Computed values

A neutral Si atom on C's site in clean diamond(001)-2×1 (1.01 nm² cell) was studied in r2SCAN+rVV10, where its mean length of the Si atom's bonds to the host (in the second atomic layer) equals 1.79 Å, its mean length of the Si atom's bonds to the host (in the fourth atomic layer (between the dimer rows)) equals 1.76 Å, its mean length of the Si atom's bonds to the host (in the sixth atomic layer) equals 1.72 Å and its mean length of the Si atom's bonds to the host (in the ninth atomic layer) equals 1.72 Å.